First-principles data

According to HSE06 (partly with r2SCAN force constants) + T-matrix and Boltzmann transport, the La_C defect in 3C-SiC (defect charge +3, La in a relaxed off-site position, scattering by free carriers excluded, 1e20 defects per cm³) (remark: the same calculation in r2SCAN missed its lab check on dopants that give free carriers; from a small supercell, whose images affect the defect strongly) has a mean phonon-defect scattering rate at 2 THz (mass perturbation only) of 1.9 ns⁻¹, a mean phonon-defect scattering rate at 3 THz (mass perturbation only) of 17 ns⁻¹, a mean phonon-defect scattering rate at 4 THz (mass perturbation only) of 170 ns⁻¹, a mean phonon-defect scattering rate at 6 THz (mass perturbation only) of 230 ns⁻¹, a mean phonon-defect scattering rate at 8 THz (mass perturbation only) of 76 ns⁻¹ and a mean phonon-defect scattering rate at 12 THz (mass perturbation only) of 75 ns⁻¹.